Computed values

| Crystal | System | Functional | Remark | Result |
|---|---|---|---|---|
| interstitial-type O defect near the boundary of non-crystalline Al₂O₃ on non-crystalline In₃GaZn₂O₈ | 1.3 Å inside a-Al₂O₃ from interface 1, coordinated by 2 O (q = +2) or 3 Al (q = -2) | HSE06 hybrid DFT | one site in one model; includes a wider rearrangement of the stack; the defect moves or rebonds away from this site; not converged with the cell's size; its depth differs with its charge; this method missed its lab check | Hubbard U of the defect level, U_eff, with q = 0 as the middle charge state 0.74 eV; Hubbard U of the defect level, U_eff, with q = -1 as the middle charge state -0.78 eV |
| Au on Si's site near the interface of pseudomorphic Si0.75Ge0.25 on Si(001) | 2.0 Å deep on the Si side of interface 1, 4 Si bonds at the site | HSE06 hybrid DFT | one site in one model | Hubbard U of the defect level, U_eff, with q = +1 as the middle charge state 0.40 eV; Hubbard U of the defect level, U_eff, with q = 0 as the middle charge state 0.32 eV; Hubbard U of the defect level, U_eff, with q = -1 as the middle charge state 0.54 eV |
| O interstitial defect near the interface between SiO₂ and the underlying Si₃N₄ | 1.5 Å inside a-Si₃N₄ from interface 2, Si coordination number 3 (q = +2) and 2 (q = -2) | HISS | one site in one model; includes a wider rearrangement of the stack; the defect moves or rebonds away from this site; its depth differs with its charge; the same calculation in HSE06 missed its lab check | Hubbard U of the defect level, U_eff, with q = 0 as the middle charge state 2.47 eV |
| In vacancy in the interfacial region of pseudomorphic In₀.₅Ga₀.₅As on InP(001) | 0.8 angstroms inside the InP from interface 1, at a site with 2 As and 2 P bonds | HISS | one site in one model; the defect moves or rebonds away from this site; a broken-symmetry spin state; the same calculation in HSE06 missed its lab check | Hubbard U of the defect level, U_eff, with q = -1 as the middle charge state -0.04 eV |